DFT results

Compound & System & Method & Remark & Bulk energy of the parent phase with respect to monoclinic P21/c bulk [meV per cation] \\
\hline
slab model of the orthorhombic Pca21 ZrO$_2$ (101) surface (free-standing, 8 cation layers) & polar axis along c, each face with 1 extra O in peroxide form per 37 Å² surface cell & one-shot HSE06 on r2SCAN+rVV10 orbitals and geometries & not checked against measurements & 62.4 \\